Simulation summary

* intralayer interstitial Ni in free-standing monolayer SnS2 (1T phase): HSE06 hybrid DFT (remark: the same atoms are lower as another defect; such sites, shapes and spins missed their lab check) d_min(Ni–S) in charge state +2 2.20 Å, Bader charge on Ni (q = +2) 0.74 e, total magnetic moment (spin only) in charge state 0 0.0 μB, d_min(Ni–S) in charge state 0 2.34 Å, Bader charge on Ni (q = 0) 0.11 e
* 2H-WS2 (P6_3/mmc), Ni_W center: DD-RSH-CAM nearest-neighbour distance dNN of Ni (neighbour: S), charge 0 2.33 Å, Δr(Ni) from the lattice site, q = 0 0.28 Å, nearest-neighbour distance dNN of Ni (neighbour: S), charge -1 2.33 Å, Δr(Ni) from the lattice site, q = -1 0.34 Å, nearest-neighbour distance dNN of Ni (neighbour: S), charge -2 2.33 Å, Δr(Ni) from the lattice site, q = -2 0.28 Å